With r²SCAN, we obtain for BaZn$_3$Al (I4mm, tetragonal) a density ρ of 5.343 g/cm³, a mean NN distance of 2.806 Å, a lattice parameter a of 4.585 Å, a unit-cell edge length c of 10.66 Å and a ⟨d⟩ from the Ba site to its 16 NNs of 3.515 Å.
With r²SCAN, we obtain for Ba$_3$PtN (Pm$\bar{3}$m, cubic) a density ρ of 6.649 g/cm³, a mean NN distance of 2.909 Å, a lattice parameter a of 5.373 Å and a ⟨d⟩ from the Pt site to its 12 NNs of 3.799 Å.
With r²SCAN, we obtain for Hf$_4$Nb$_4$MgIn (Cmmm, orthorhombic) a density ρ of 10.01 g/cm³, a mean NN distance of 2.925 Å, a lattice parameter a of 4.790 Å, a b-axis lattice constant of 17.71 Å, a unit-cell edge length c of 4.790 Å and a ⟨d⟩ from the Mg site to its 8 NNs of 3.100 Å.
With r²SCAN, we obtain for Cd$_2$HgZn$_3$Se$_6$ (P3m1, trigonal) a density ρ of 5.879 g/cm³, a mean NN distance of 2.516 Å, a lattice parameter a of 4.161 Å, a unit-cell edge length c of 20.64 Å and a ⟨d⟩ from the Se site to its 4 NNs of 2.562 Å.
With r²SCAN, we obtain for Zr3Pd4Bi4 (I-42m) a density ρ of 9.538 g/cm³, a mean NN distance of 2.750 Å, a lattice parameter a of 6.483 Å, a unit-cell edge length c of 12.72 Å and a mean interatomic distance between bismuth and its 4 nearest neighbouring atoms of 2.798 Å.
Calculations on MgBeZn4Te6 (P3m1) with r²SCAN yield a density ρ of 5.165 g/cm³, a mean NN distance of 2.610 Å, a lattice parameter a of 4.306 Å, a unit-cell edge length c of 21.23 Å and a ⟨d⟩ from the Te site to its 4 NNs of 2.644 Å.
With r²SCAN, we obtain for In6LuScO2 (Fm-3m) a density ρ of 7.376 g/cm³, a mean NN distance of 2.562 Å, a lattice parameter a of 9.462 Å and a ⟨d⟩ from the In site to its 2 NNs of 2.366 Å.
With r²SCAN, we obtain for Nb$_2$V$_2$CN$_3$ (P3m1, trigonal) a density ρ of 7.179 g/cm³, a mean NN distance of 2.123 Å, a lattice parameter a of 2.864 Å, a unit-cell edge length c of 11.13 Å and a ⟨d⟩ from the V site to its 6 NNs of 2.091 Å.
With r²SCAN, we obtain for HfNbTa$_2$C$_4$ (P2/m, monoclinic) a density ρ of 12.36 g/cm³, a mean NN distance of 2.239 Å, a lattice parameter a of 5.518 Å, a b-axis lattice constant of 3.186 Å, a unit-cell edge length c of 5.519 Å and a lattice parameter β (conventional cell) of 109.3 degrees.
Calculations on GaBP$_2$ (Cm, monoclinic) with r²SCAN yield a density ρ of 3.812 g/cm³, a mean NN distance of 2.074 Å, a lattice parameter a of 6.090 Å, a b-axis lattice constant of 10.55 Å, a unit-cell edge length c of 5.796 Å and a lattice parameter β (conventional cell) of 90.06 degrees.
Calculations on Y2AsO2 (I4/mmm) with r²SCAN yield a density ρ of 5.198 g/cm³, a mean NN distance of 2.437 Å, a lattice parameter a of 3.774 Å, a unit-cell edge length c of 12.77 Å and a ⟨d⟩ from the As site to its 20 NNs of 3.585 Å.
With r²SCAN, we obtain for Fr$_5$CuO$_2$Te (P4/mmm, tetragonal) a density ρ of 6.133 g/cm³, a mean NN distance of 2.757 Å, a lattice parameter a of 6.116 Å, a unit-cell edge length c of 9.687 Å and a ⟨d⟩ from the Te site to its 12 NNs of 4.149 Å.